Computed values

[PBEsol ΔSCF on r2SCAN+rVV10 geometries] clean (0001) face of Al2O3 in the alpha phase, surface Al atom (bonded to 3 O and H; 0.3 Å above the adsorbate-free surface's top heavy atom) beside intact adsorbed SiHMe3, surface concentration Γ = 0.73 nm⁻² (remark: its lab check passed, but had no case like this; at best metastable, as a reacted form is lower): Al 2p3/2 CLS relative to the substrate component = -0.05 eV